Calculated properties

- L21 AlRu2Ti: GGA-PBEsol (remark: doubtful) near-Fermi-level density of states (DOS, window half-width ≈ 0.4 eV) 0.726 states/eV per atom
- HgPPt5 (P4/mmm, #123): AM05 near-Fermi-level density of states (DOS, window half-width ≈ 0.4 eV) 0.479 states/eV per atom
- GeNiSiZr (Pm, #6), Sb-on-Si substitution (4-fold site), 12.5% Sb doping: GGA-PBEsol near-Fermi-level density of states (DOS, window half-width ≈ 0.4 eV) 0.528 states/eV per atom
- Pt3S2Se4 (R3, #146), neutral S antisite on the Se site (site 1 of 2), supercell of 36 atoms: r2SCAN+rVV10 near-Fermi-level density of states (DOS, window half-width ≈ 0.4 eV) 0.171 states/eV per atom
- CN3Ti4 (R-3m, #166), neutral Ti monovacancy (next to 3 C and 3 N), supercell of 32 atoms: GGA-PBE near-Fermi-level density of states (DOS, window half-width ≈ 0.4 eV) 0.327 states/eV per atom
- PdPtSi (P31m, #157), neutral Si monovacancy (next to 6 Pd and 3 Pt), supercell of 27 atoms: GGA-PBE near-Fermi-level density of states (DOS, window half-width ≈ 0.4 eV) 0.360 states/eV per atom
- Ag9AuIn2 (P4/mmm, #123), Pt-on-Ag substitution (site 3 of 4), 5.56% Pt doping: r2SCAN+rVV10 (remark: doubtful) near-Fermi-level density of states (DOS, window half-width ≈ 0.4 eV) 0.262 states/eV per atom
- tetragonal cesium superoxide, Ba-on-Cs substitution, 1/8 substitution: rSCAN (remark: doubtful) near-Fermi-level density of states (DOS, window half-width ≈ 0.4 eV) 1.188 states/eV per atom
- Ba2O6RuZr (P4/mmm, #123): GGA-PBEsol (remark: doubtful) near-Fermi-level density of states (DOS, window half-width ≈ 0.4 eV) 0.291 states/eV per atom, degree of spin polarisation around E_F -32.23 %, maximum local spin moment 1.034 μB
- Mo3NbSe8 (Pmm2, #25): vdW-DF2 (remark: doubtful) near-Fermi-level density of states (DOS, window half-width ≈ 0.4 eV) 0.275 states/eV per atom
- CoNi3Al4 (Im-3m), neutral Al vacancy, 32-atom cell: r²SCAN near-Fermi-level density of states (DOS, window half-width ≈ 0.4 eV) 0.355 states/eV per atom, degree of spin polarisation around E_F 0.23 %, maximum local spin moment 1.202 μB
- MoN2Ta (P63/mmc, #194), O-on-N substitution, 25% O doping: GGA-PBE near-Fermi-level density of states (DOS, window half-width ≈ 0.4 eV) 0.285 states/eV per atom
- ordered Ta0.5Nb0.5S2, freestanding sheet: GGA-PBEsol (remark: doubtful) near-Fermi-level density of states (DOS, window half-width ≈ 0.4 eV) 0.617 states/eV per atom
- PdS2 (Pbca), Au substituting for Pd, 25% Au: PBE+D3(BJ) near-Fermi-level density of states (DOS, window half-width ≈ 0.4 eV) 0.378 states/eV per atom
- cubic Laves phase Mo2Zr, Hf-on-Zr substitution, 1/8 substitution: DFT-LDA near-Fermi-level density of states (DOS, window half-width ≈ 0.4 eV) 0.643 states/eV per atom
- Al6Ni5Rh (P4/mmm, #123), Si-on-Al substitution (site 1 of 3), 16.7% Si doping: GGA-PBEsol near-Fermi-level density of states (DOS, window half-width ≈ 0.4 eV) 0.355 states/eV per atom
- 1T-niobium disulfide, Br-on-S substitution, doped at 1 in 18, biaxially strained by +1% in the (0001) plane: DFT-LDA near-Fermi-level density of states (DOS, window half-width ≈ 0.4 eV) 0.404 states/eV per atom
- IrO4W (I41md, #109): GGA-PBE near-Fermi-level density of states (DOS, window half-width ≈ 0.4 eV) 0.487 states/eV per atom, G_VRH 72.33 GPa, Hill-averaged Young's modulus 197.5 GPa, single-crystal elastic constant C11 427.4 GPa, single-crystal elastic constant C12 44.10 GPa, single-crystal elastic constant C13 232.2 GPa
- Al6MoTi (P4/mmm, #123), W-on-Ti substitution, doped at 1 in 4, biaxially strained by -1.2% in the (001) plane: r²SCAN near-Fermi-level density of states (DOS, window half-width ≈ 0.4 eV) 0.285 states/eV per atom
- Mo3S8Sn (P-6m2, #187), Re-on-Mo substitution (site 2 of 2), 8.33% Re doping: rev-vdW-DF2 (remark: doubtful: the average over energy may be far from the value at the Fermi level itself, and can even change the other way) near-Fermi-level density of states (DOS, window half-width ≈ 0.4 eV) 0.216 states/eV per atom
- PdAu (R-3m), Ag substituting for Pd, under +0.8% of biaxial strain in the (0001) plane ({111} on the underlying cubic axes), 1 in 16: DFT-LDA near-Fermi-level density of states (DOS, window half-width ≈ 0.4 eV) 0.587 states/eV per atom
- NiSeS (P21/c): GGA-PBE near-Fermi-level density of states (DOS, window half-width ≈ 0.4 eV) 0.715 states/eV per atom
- Li2Si (R-3m, #166): PBE+D3 near-Fermi-level density of states (DOS, window half-width ≈ 0.4 eV) 0.179 states/eV per atom
- ReS6Se2W3 (Cm, #8), P-on-Se substitution (next to 2 Re and 1 W), 16.7% P doping: PBE+D3(BJ) (remark: doubtful) near-Fermi-level density of states (DOS, window half-width ≈ 0.4 eV) 0.206 states/eV per atom
- rock-salt TiC (Fm-3m), W substituting for Ti, 1 in 16: r²SCAN near-Fermi-level density of states (DOS, window half-width ≈ 0.4 eV) 0.177 states/eV per atom
- Sn2SSeTe2 (P3m1), Sb substituting for Te (site 2 of 2), 1 in 8: PBE+D3(BJ) near-Fermi-level density of states (DOS, window half-width ≈ 0.4 eV) 0.468 states/eV per atom
- Zr3Cu2Pd2Si2 (Amm2): DFT-LDA near-Fermi-level density of states (DOS, window half-width ≈ 0.4 eV) 0.476 states/eV per atom
- GaLi2Rh (F-43m, #216), Au-on-Rh substitution, 1/8 substitution: GGA-PBEsol near-Fermi-level density of states (DOS, window half-width ≈ 0.4 eV) 0.350 states/eV per atom
- Cu6AlSn (Pmm2), neutral Al vacancy, 32-atom cell: GGA-PBEsol near-Fermi-level density of states (DOS, window half-width ≈ 0.4 eV) 0.313 states/eV per atom
- B3GaSb4 (Pmm2, #25): GGA-PBE near-Fermi-level density of states (DOS, window half-width ≈ 0.4 eV) 0.044 states/eV per atom
- CHf2N2Ti (P3m1, #156): r2SCAN+rVV10 near-Fermi-level density of states (DOS, window half-width ≈ 0.4 eV) 0.277 states/eV per atom
- α-tantalum hemicarbide (P-3m1, #164), P-on-C substitution, 1/9 substitution: rSCAN near-Fermi-level density of states (DOS, window half-width ≈ 0.4 eV) 0.286 states/eV per atom